First-principles data

Task: estimate the DFT-r2SCAN result for Bi2TlO4F [C2/m].
Answer: mean distance d_avg of the 6 nearest atoms from the Tl site 2.304 Å